DFT results

crystal	symmetry	system	method	remark	energy relative to the unstrained cell [meV/atom]	mean in-plane stress, positive in tension [GPa]
Zn₃Mg₂O₅	Imm2	-3% biaxial strain in the (001) plane	r²SCAN	-	7.827	-3.637
Ni₇V	Fm-3m	+1% biaxial strain in the (001) plane	LDA	doubtful	1.759	2.684